DFT results

Formula & Space group & System & Theory & Remark & Result \\
\hline
Re & P63/mmc & free-standing 1.91 nm thick (10-10) film, 16 atomic layers, both faces Re-terminated and cut 0.80 Å above the next layer, 300 K, current along [0001] & r²SCAN & not checked against measurements & ballistic conductance per unit width at E − EF = -0.2 eV 28.3 G₀/nm; ballistic conductance per unit width at E − EF = -0.1 eV 27.7 G₀/nm; ballistic conductance per unit width at E − EF = +0.1 eV 25.2 G₀/nm; ballistic conductance per unit width at E − EF = +0.2 eV 24.9 G₀/nm \\
layered hexagonal (held flat) AlN with Fe on 4.17% of the cation sites & - & stress-free, one quasi-random Al46Fe2N48 cell & r²SCAN+rVV10 & - & effective CN of Al 4.7; mean bond length around Al 1.946 Å; effective CN of Fe 4.8; mean bond length around Fe 2.012 Å; effective CN of N 4.7; mean bond length around N 1.948 Å \\